compound, case, functional, remark, result
amorphous SiO₂ surface with 4.1 OH groups per square nanometer, "reaction O-H* + O-GeBr3* → (O)2GeBr2* + HBr (later ligand exchange; following O-H* + GeBr4 → O-GeBr3* + HBr; the grafted Ge is bonded to one O of the surface), 1.45 nm² cell", rev-vdW-DF2//r2SCAN+rVV10, r2SCAN+rVV10 missed its lab check on barriers; one patch of a glass that a learned potential made, activation barrier 1.16 eV; reverse barrier (from the adsorbed products) 0.43 eV
otherwise clean Ge(001)-2×1, "reaction NH2* → NH* + H* (decomposition of an adsorbed fragment; the group's H moves to a surface Ge atom that is two bonds from its site, and its N atom bonds to a surface Ge atom that is bonded to its site) at neighbouring atoms of two dimers in one row (Ge-NH2 and Ge-H), 2.56 nm² cell", RPBE//r2SCAN+rVV10, "r2SCAN+rVV10 missed its lab check on barriers; a spin crossing wasn't calculated; a state with two lone dangling bonds may have a lower, spin-polarized form; may be too high, as neighbouring dimers tilt alike at a saddle", activation barrier 2.05 eV
Si(110) covered by 1 ML F (one per top Si atom), "etch step (*Si)SiF3 + Cl(g) → *Si• + SiClF3(g) (Cl• breaking the last Si-Si back bond; once the site has reacted with 2 F2), 1.25 nm² cell", HSE06-D3(BJ)//r2SCAN+rVV10 with a ωB97M-V cluster correction, r2SCAN+rVV10 missed its lab check on barriers; a barrierless path may exist; semilocal DFT tends to lower or remove radicals' barriers, activation barrier (from the adsorbed state) 0.50 eV